Formula & System & Functional & Remark & Core-level Zr 3d5/2 binding energy (from the vacuum level of the adsorbate-free surface, calibrated to one measured line) [eV] \\
\hline
hydroxylated monoclinic ZrO2(-111), with 4.5 bridging OH per nm² & Zr atom (in C3H9NOZr; bonded to N and O, and to 3 O of the surface) of the adsorbed product of the step (O)2Zr(NEtMe)2* + H2O → (O)2Zr(NEtMe)(OH)* + HNEtMe (earlier: Zr(NEtMe)4 binds at O-H and loses NEtMe as HNEtMe, then the grafted group loses NEtMe as HNEtMe to another O-H), coverage 0.75 per nm² & PBEsol ΔSCF on r2SCAN+rVV10 geometries & its lab check passed, but had no case like this; its calibration, in a metal, may not carry over; the product may have lower forms; less sure for a transition metal in a compound & 185.13 \\